First-principles data

With transition-state theory on HSE06-D3(BJ)//r²SCAN+rVV10, we obtain for the reaction O-H* + AlCl3 → O-AlCl2* + HCl at a full inhibitor layer of (dimethylamino)trimethylsilane (bound by SiMe3(NMe2) + H* → SiC3H9* + C2H7N; 0.7 per nm²) on methylated a-SiO2 representing SiOCH, with surface densities of 2.8 nm⁻² for Si-CH3 and 1.4 nm⁻² for OH (1.45 nm² cell, gas at 10 Pa) (remark: not checked against measurements; from a constrained structure, not a true saddle; one patch of a glass that a learned potential made; the slab may have a lower form; with estimated vibrations) a lg(k/s⁻¹) for the reaction starting from the adsorbed state, 250 °C of -3.8.